hybrid DFT (HSE06) predicts that Ca on Ti's site in tetragonal PbTiO3 (P4mm) has a closest calcium–oxygen distance, charge state 0 of 2.21 Å, a displacement of Ca from the lattice site in charge state 0 of 0.07 Å, a closest calcium–oxygen distance, charge state -2 of 2.18 Å and a displacement of Ca from the lattice site in charge state -2 of 0.13 Å.